crystal	space group	method	r2SCAN+SOC band gap [eV]
Bi2LaLi3	P-3m1, No. 164	r2SCAN+SOC	0.00
C6H4Ag2N2O5	P21/c	r2SCAN+SOC	1.63